{"compound": "CdAl4SbAs3Se", "space_group": "No. 6", "method": "r2SCAN meta-GGA", "remark": "doubtful: it includes the strain energy of another functional's geometry", "energy of mixing from CdAl4As4Se and CdAl4Sb4Se in the R3m structure [meV/atom]": 15.41}
{"compound": "CdAl4Sb3AsSe", "space_group": "Pm", "method": "MACE-MPA-0 (machine-learned potential)", "energy of mixing from CdAl4As4Se and CdAl4Sb4Se in the R3m structure [meV/atom]": 14.76}